{"formula": "Pu₂LaTl₃Te₆", "sg": "C2/m, monoclinic", "xc": "r²SCAN+rVV10", "theoretical E_g^dir [eV]": 0.61, "theoretical band gap with SOC [eV]": 0.51}
{"formula": "UCs₄Br₇", "sg": "C2/m, monoclinic", "xc": "HSE06 hybrid DFT", "theoretical E_g^dir [eV]": 2.81}